cubic C (111)/body-centered cubic Mo (111) interface by r2SCAN+rVV10 (remark: an idealized interface; this method failed its lab check) -> frozen-ion inverse interfacial capacitance -5.1 m²/F, clamped-ion equivalent oxide thickness change ΔEOT -1.8 Å
Si (111) contacted by Cu by r2SCAN -> specific interface energy γ<sub>i</sub> 0.70 J m-2
Ag alloyed with Mg (T = 750 K) by r2SCAN -> GB segregation free energy -0.078 eV, minimum segregation energy -0.066 eV, solute relaxation volume 0.629 Å3
P41212 TeO2(110) on P-3m1 MgBr2(0001) by r2SCAN+rVV10 with HSE06 band edges -> valence band offset ΔE<sub>v</sub> (positive if lower in MgBr<sub>2</sub>) 1.69 eV, conduction band offset ΔE<sub>c</sub> (positive if lower in MgBr<sub>2</sub>) 0.35 eV
a-Si<sub>0.8</sub>Ge<sub>0.2</sub>O<sub>2</sub>/GaN by dielectric-dependent PBE0 (remark: a learned potential made the glass) -> calculated band gap of the dielectric 8.889 eV
P42/nmc ZrO2(001) on I4/mmm WSi2(001) by r2SCAN+rVV10 (remark: this method missed its lab check) -> film's out-of-plane static permittivity 21.0
tetragonal TiAlN<sub>2</sub> (001) [rock salt (100)]/monoclinic Ni<sub>3</sub>Sn<sub>4</sub> (001) interface by r2SCAN+rVV10 -> work of interfacial separation 2.37 J m-2, shortest distance across the interface 2.01 Å, Φ(TiAlN<sub>2</sub>) − Φ(Ni<sub>3</sub>Sn<sub>4</sub>) -2.82 eV
Ir(111) on TiSi(210) (FeB structure) by r2SCAN+rVV10 -> vertical distance across the interface 1.74 Å
Sb_Si substitutional defect at the Si(111)-SiO<sub>2</sub> interface, abrupt-interface model, 1.95×10¹⁴ per cm² by HSE06 (remark: a nearly equal site gives another shift; an idealized interface; this method failed its lab check) -> interface segregation energy E<sub>seg</sub> with respect to bulk Si -0.02 eV
a-Al<sub>2</sub>O<sub>3</sub> covered by Hf<sub>3</sub>Re by r2SCAN with HSE06 band edges (remark: a learned potential made the glass; doubtful) -> Φ<sub>Bp</sub> 4.723 eV
a-ZrO<sub>2</sub> covered by crystalline Mo<sub>3</sub>WN<sub>4</sub>, interfacial oxygen 2 nm⁻² by r2SCAN with HSE06 band edges (remark: a learned potential made the glass; doubtful) -> Φ<sub>Bp</sub> 3.697 eV
Sb_Ge or Sb_Si at the Si<sub>0.5</sub>Ge<sub>0.5</sub>/Si(001) interface, 1.69×10¹⁴ per cm² by HSE06 (remark: the alloy is an ordered stand-in) -> ΔE vs. main interface site (Si site, Si interior) 0.00 eV, energy difference ΔE (substitutional site in the 3rd Si atomic plane minus main interfacial site) 0.00 eV, energy on the substitutional site in the first atomic layer of Si relative to the main interface site 0.01 eV, energy at the Ge site in bulk Si<sub>0.5</sub>Ge<sub>0.5</sub> relative to the main interface site 0.05 eV
Ge (110) contacted by TaB by r2SCAN -> specific interface energy γ<sub>i</sub> 1.85 J m-2
2D heterostructure HfSeS/GeSe by r2SCAN+rVV10 with HSE06 band edges -> conduction band offset ΔE<sub>c</sub> (positive if lower in GeSe) -1.406 eV
(010)-oriented ScSi contact on (001)-oriented silicon, with carbon substituted for silicon at the interface, 1.69×10¹⁴ per cm² by r2SCAN (remark: another sort of site lies lower; a lone dopant may differ; an idealized interface; this method failed its lab check) -> interstitial energy in the ScSi interior with respect to the main interface site 0.12 eV, energy at the Si site in bulk ScSi relative to the main interface site 1.30 eV
antimony occupying the silicon site at the interface of GaP grown on (001)-oriented silicon, 1.69×10¹⁴ per cm² by HSE06 -> interface segregation energy E<sub>seg</sub> with respect to bulk Si 0.02 eV